cubic Y2O3 in Ia-3, Si interstitial (Si(i)), in the lowest form on its migration path by r²SCAN (remark: not checked against measurements) → lowest eigenvalue of the elastic dipole tensor in charge state +4, with the Fermi level at the VBM (positive for lattice expansion) 18.3 eV, intermediate principal value of the force dipole tensor (elastic dipole, positive for dilation of the crystal) in the +4 charge state, EF at the valence band top 19.8 eV, largest principal value of the elastic dipole tensor in charge state +4 with the Fermi level at the VBM (positive for lattice expansion) 22.6 eV
α-Al2O3 in R-3c, interstitial Ru, in the lowest form on its migration path by r²SCAN (remark: a rival form or path lies close; the supercell may bias an open shell's anisotropy; not checked against measurements) → lowest eigenvalue of the elastic dipole tensor in charge state +1, with the Fermi level at the VBM (positive for lattice expansion) 19.8 eV, intermediate principal value of the force dipole tensor (elastic dipole, positive for dilation of the crystal) in the +1 charge state, EF at the valence band top 22.1 eV, largest principal value of the elastic dipole tensor in charge state +1 with the Fermi level at the VBM (positive for lattice expansion) 37.1 eV
anatase TiO2 in I4_1/amd, Ti-site Zn (Zn(Ti)), in its lowest form at each charge by DD-r2SCAN (remark: not checked against measurements) → lowest eigenvalue of the elastic dipole tensor in charge state -2, with the Fermi level at the VBM (positive for lattice expansion) 3.1 eV, intermediate principal value of the force dipole tensor (elastic dipole, positive for dilation of the crystal) in the -2 charge state, EF at the valence band top 9.3 eV, largest principal value of the elastic dipole tensor in charge state -2 with the Fermi level at the VBM (positive for lattice expansion) 9.3 eV
monoclinic Ga2O3, Al interstitial (Al(i)), in the lowest form on its migration path by GGA-PBEsol (remark: a rival form or path lies close; not checked against measurements) → lowest eigenvalue of the elastic dipole tensor in charge state +3, with the Fermi level at the VBM (positive for lattice expansion) 5.0 eV, intermediate principal value of the force dipole tensor (elastic dipole, positive for dilation of the crystal) in the +3 charge state, EF at the valence band top 12.9 eV, largest principal value of the elastic dipole tensor in charge state +3 with the Fermi level at the VBM (positive for lattice expansion) 19.6 eV
fcc Rh, Zn–vacancy defect pair (Zn(Rh)–V(Rh)), in the lowest form on its migration path by r²SCAN (remark: a rival form or path lies close; the same calculation in PBEsol missed its lab check) → algebraically smallest eigenvalue of Pij, the elastic dipole tensor (positive if the crystal expands) -8.9 eV, intermediate eigenvalue of the elastic dipole tensor (positive for lattice expansion) -8.5 eV, P1 (elastic dipole principal values ordered P1 ≥ P2 ≥ P3, positive for dilatation of the crystal) -8.1 eV
cubic In2O3, F–vacancy defect pair (F(O)–V(O)), in the lowest form on its migration path by GGA-PBEsol (remark: the pair may not be bound; a rival form or path lies close; not checked against measurements) → lowest eigenvalue of the elastic dipole tensor in charge state +3, with the Fermi level at the VBM (positive for lattice expansion) 5.3 eV, intermediate principal value of the force dipole tensor (elastic dipole, positive for dilation of the crystal) in the +3 charge state, EF at the valence band top 8.3 eV, largest principal value of the elastic dipole tensor in charge state +3 with the Fermi level at the VBM (positive for lattice expansion) 9.4 eV
monoclinic HfO2 in P2_1/c, W–H defect pair (W(Hf)–H(i)), in its lowest form at each charge by r²SCAN (remark: the supercell may bias an open shell's anisotropy; not checked against measurements) → lowest eigenvalue of the elastic dipole tensor in charge state -1, with the Fermi level at the VBM (positive for lattice expansion) 0.6 eV, intermediate principal value of the force dipole tensor (elastic dipole, positive for dilation of the crystal) in the -1 charge state, EF at the valence band top 2.5 eV, largest principal value of the elastic dipole tensor in charge state -1 with the Fermi level at the VBM (positive for lattice expansion) 8.5 eV
InGaZnO4 in P2/m, Zn monovacancy (V(Zn)), with its cations ordered, in its lowest form at each charge by DD-r2SCAN (remark: not checked against measurements) → lowest eigenvalue of the elastic dipole tensor in charge state -2, with the Fermi level at the VBM (positive for lattice expansion) -6.8 eV, intermediate principal value of the force dipole tensor (elastic dipole, positive for dilation of the crystal) in the -2 charge state, EF at the valence band top 2.4 eV, largest principal value of the elastic dipole tensor in charge state -2 with the Fermi level at the VBM (positive for lattice expansion) 4.4 eV
rock salt TiC in Fm-3m, N–vacancy defect pair (N(C)–V(C)), in the lowest form on its migration path by r²SCAN (remark: a rival form or path lies close; not checked against measurements) → algebraically smallest eigenvalue of Pij, the elastic dipole tensor (positive if the crystal expands) -1.4 eV, intermediate eigenvalue of the elastic dipole tensor (positive for lattice expansion) -1.2 eV, P1 (elastic dipole principal values ordered P1 ≥ P2 ≥ P3, positive for dilatation of the crystal) -1.2 eV
L12 Al3Sc, Al-site S (S(Al)) by GGA-PBEsol (remark: not checked against measurements) → algebraically smallest eigenvalue of Pij, the elastic dipole tensor (positive if the crystal expands) -2.1 eV, intermediate eigenvalue of the elastic dipole tensor (positive for lattice expansion) -2.1 eV, P1 (elastic dipole principal values ordered P1 ≥ P2 ≥ P3, positive for dilatation of the crystal) 6.4 eV
quartz (SiO2) in P3_221, O monovacancy (V(O)), in its lowest form at each charge by HSE (remark: not checked against measurements) → lowest eigenvalue of the elastic dipole tensor in charge state +2, with the Fermi level at the VBM (positive for lattice expansion) -4.0 eV, intermediate principal value of the force dipole tensor (elastic dipole, positive for dilation of the crystal) in the +2 charge state, EF at the valence band top -0.8 eV, largest principal value of the elastic dipole tensor in charge state +2 with the Fermi level at the VBM (positive for lattice expansion) 2.2 eV
Cu in Fm-3m, Au–vacancy defect pair (Au(Cu)–V(Cu)), in the lowest form on its migration path by r²SCAN (remark: a rival form or path lies close; the same calculation in PBEsol missed its lab check) → algebraically smallest eigenvalue of Pij, the elastic dipole tensor (positive if the crystal expands) 1.6 eV, intermediate eigenvalue of the elastic dipole tensor (positive for lattice expansion) 3.2 eV, P1 (elastic dipole principal values ordered P1 ≥ P2 ≥ P3, positive for dilatation of the crystal) 3.5 eV
beta-Si3N4 in P63/m, C on Si's site next to a vacancy of N, in its lowest form at each charge by r²SCAN (remark: the supercell may bias an open shell's anisotropy; not checked against measurements) → lowest eigenvalue of the elastic dipole tensor in charge state 0 (positive for lattice expansion) -24.1 eV, intermediate principal elastic dipole component, charge 0 (sign convention: positive = expansive) -22.1 eV, P1 in the 0 charge state (elastic dipole principal values ordered P1 ≥ P2 ≥ P3, positive for dilatation of the crystal) -1.2 eV
HfZrO4 in Pc, Al on Zr's site next to N on O's site, an ordered alloy, in its lowest form at each charge by r²SCAN (remark: the supercell may bias an open shell's anisotropy; not checked against measurements) → lowest eigenvalue of the elastic dipole tensor in charge state +3, with the Fermi level at the VBM (positive for lattice expansion) -2.5 eV, intermediate principal value of the force dipole tensor (elastic dipole, positive for dilation of the crystal) in the +3 charge state, EF at the valence band top 1.2 eV, largest principal value of the elastic dipole tensor in charge state +3 with the Fermi level at the VBM (positive for lattice expansion) 6.9 eV
zinc-blende InP in F-43m, vacancy of P, in its lowest form at each charge by DD-r2SCAN → lowest eigenvalue of the elastic dipole tensor in charge state +1, with the Fermi level at the VBM (positive for lattice expansion) -8.2 eV, intermediate principal value of the force dipole tensor (elastic dipole, positive for dilation of the crystal) in the +1 charge state, EF at the valence band top -2.2 eV, largest principal value of the elastic dipole tensor in charge state +1 with the Fermi level at the VBM (positive for lattice expansion) -0.6 eV
wurtzite AlN in P63mc, Hf on Al's site next to a vacancy of Al, in its lowest form at each charge by r²SCAN (remark: not checked against measurements) → lowest eigenvalue of the elastic dipole tensor in charge state -1, with the Fermi level at the VBM (positive for lattice expansion) -4.2 eV, intermediate principal value of the force dipole tensor (elastic dipole, positive for dilation of the crystal) in the -1 charge state, EF at the valence band top 21.4 eV, largest principal value of the elastic dipole tensor in charge state -1 with the Fermi level at the VBM (positive for lattice expansion) 22.8 eV